{"compound": "C1 Ge3 Pb2 Sn2", "space_group": "Pmm2, orthorhombic", "method": "PBEsol", "compression modulus [GPa]": 55}